Within harmonic transition-state theory on RPBE//rev-vdW-DF2, the reaction Mo(PhEt)* + O* → Mo* + cyclo[C(CH2CH3)(O)CHCHCHCHCH]* on Mo(110) (PhEt: ethylbenzene) (remark: the saddle is only one stage's, and another may be higher; the barrier may be far too high, as the path may not begin at the reactant's lowest pose; DFT didn't follow the whole path) is found to have a log10 of the forward rate constant in s⁻¹ at 200 °C, per site at unit coverages of -18.8, a log10 of the forward rate constant in s⁻¹ at 300 °C, per site at unit coverages of -13.4, a log10 of the forward rate constant in s⁻¹ at 400 °C, per site at unit coverages of -9.5 and a log10 k<sub>b</sub> (s⁻¹ per site, unit coverages) at 300 °C of 2.4.
CH<sub>2</sub>NC(CH<sub>3</sub>)NC* + O* -> CHNC(CH<sub>3</sub>)NC* + OH* on Ru (0001) was studied in harmonic transition-state theory on r2SCAN+rVV10//rev-vdW-DF2 (remark: the same calculation in rev-vdW-DF2 missed its lab check on barriers), where its log10 of the forward rate constant in s⁻¹ at 200 °C, per site at unit coverages equals -1.1, its log10 of the forward rate constant in s⁻¹ at 300 °C, per site at unit coverages equals 1.4, its log10 of the forward rate constant in s⁻¹ at 400 °C, per site at unit coverages equals 3.1 and its log10 k<sub>b</sub> (s⁻¹ per site, unit coverages) at 300 °C equals 4.4.